Task: estimate the r²SCAN result for CdCo2P2 in I4/mmm (+1.5% biaxial strain in the (100) plane, other dimensions held).
Answer: calculated band gap 0.00 eV

Q: What does mTASK give for LaLuTa2O8 in C2?
A: The calculated band gap is 5.47 eV.

Task: estimate the rev-vdW-DF2 result for BaRh2Zn in R-3m.
Answer: calculated band gap 0.00 eV

Q: What does PBE0+SOC give for HgIn2PbCl4 in C2/m?
A: The calculated band gap is 2.40 eV.

Q: What does HSE give for ordered AlP0.8Sb0.2 in R3m?
A: The calculated band gap is 0.54 eV.

Q: What does HSE give for Ba2ScZrO6 in C2/m (on the lattice of Ba2YZrO6)?
A: The calculated band gap is 0.00 eV.

Task: estimate the r²SCAN result for In3Ga5P2As6 in R3m.
Answer: calculated band gap 0.30 eV

Task: estimate the HSE12s+SOC result for ScPdPtSn in F-43m.
Answer: calculated band gap 0.00 eV

Task: estimate the HSE result for Sn2Cd3SeTe4 in R-3m.
Answer: calculated band gap 0.00 eV

Task: estimate the HSE result for CsKSe in P42/mmc (on the lattice of CsKS).
Answer: calculated band gap 2.54 eV

Task: estimate the HSE result for TiAl3-type Pd3In in I4/mmm (+1% biaxial strain in the (110) plane).
Answer: calculated band gap 0.00 eV

Task: estimate the evGW0@r2SCAN result for B2AsSb in R3m (-3% uniaxial strain along [1-100]).
Answer: calculated band gap 0.78 eV